Calculated properties

1. AgAuSc, thin film exposing the (110) face, thickness ≈ 7 Å: AM05 E_vac − E_F 3.63 eV
2. wolframite-type MoMgO4, lead at the magnesium position, 1/4 substitution: DFT (r2SCAN) lattice constant a 4.837 angstrom, lattice parameter b 5.811 angstrom, cell length c 5.025 angstrom, ⟨d⟩ from the doped site to its 6 NNs 2.413 angstrom, change in average atomic volume 8.120 %